Simulation summary

| Compound | Symmetry | Method | Result |
|---|---|---|---|
| monoclinic InMg8Pd2 | C2/m | r2SCAN | shortest Mg–Pd bond length 2.60 Å; shortest Mg–In bond length 3.00 Å |
| orthorhombic NiSn4Y | Cmmm | r2SCAN | shortest Ni–Sn bond length 2.64 Å; minimum Sn–Sn interatomic distance 2.95 Å; shortest Y–Sn bond length 3.19 Å |
| monoclinic Cu2IrLa2 | C2/m | r2SCAN | minimum Cu–Cu interatomic distance 2.42 Å; shortest Ir–Cu bond length 2.56 Å; shortest La–Ir bond length 2.91 Å |
| hexagonal CuGdPb | P6_3mc | r2SCAN | shortest Cu–Pb bond length 2.75 Å; shortest Gd–Cu bond length 2.96 Å |
| triclinic Li3S6ScTi2 | P-1 | r2SCAN | shortest Ti–S bond length 2.44 Å; shortest Sc–S bond length 2.52 Å; shortest Li–S bond length 2.55 Å |
| rhombohedral Cs3PaSc3Se8 | R-3m | r2SCAN+rVV10 | shortest Sc–Se bond length 2.74 Å; shortest Pa–Se bond length 2.86 Å; shortest Cs–Se bond length 3.56 Å |
| C8H4O8Pb2 | P-1 | r2SCAN+rVV10 | shortest H–C bond length 1.09 Å; shortest C–O bond length 1.25 Å; shortest Pb–O bond length 2.47 Å |
| Sr3Mg2Al7 | R-3m | r2SCAN | minimum Al–Al interatomic distance 2.87 Å; shortest Mg–Al bond length 2.88 Å; shortest Sr–Al bond length 3.34 Å; shortest Sr–Mg bond length 3.39 Å |
| monoclinic Cs2Po3Si | C2/m | r2SCAN+rVV10 | shortest Si–Po bond length 2.57 Å; shortest Cs–Po bond length 3.79 Å |
| triclinic C14H12Br2N8O4Pd | P-1 | r2SCAN+rVV10 | shortest N–H bond length 1.03 Å; shortest C–H bond length 1.08 Å; shortest C–O bond length 1.22 Å; shortest C–N bond length 1.32 Å; shortest Pd–N bond length 2.00 Å; shortest Pd–Br bond length 2.46 Å |
| trigonal Mn5Te8 | P-3m1 | r2SCAN+rVV10 | shortest Mn–Te bond length 2.73 Å |
| orthorhombic AlAuHf2 | Amm2 | r2SCAN | shortest Au–Al bond length 2.61 Å; shortest Hf–Al bond length 2.87 Å |
| rhombohedral GaPdRu2Sc4 | R-3m | r2SCAN | shortest Sc–Pd bond length 2.79 Å; shortest Sc–Ru bond length 2.79 Å; shortest Sc–Ga bond length 2.82 Å |
| Ti5MnFe6 | Immm | r2SCAN | shortest Ti–Fe bond length 2.53 Å; shortest Mn–Fe bond length 2.60 Å |
| orthorhombic BaNiZn2 | Cmcm | r2SCAN | shortest Ni–Zn bond length 2.47 Å; shortest Ba–Ni bond length 3.02 Å |
| tetragonal Al3Ti12Zn | P4/mmm | r2SCAN | minimum Ti–Ti interatomic distance 2.84 Å; shortest Ti–Zn bond length 2.84 Å; shortest Ti–Al bond length 2.85 Å |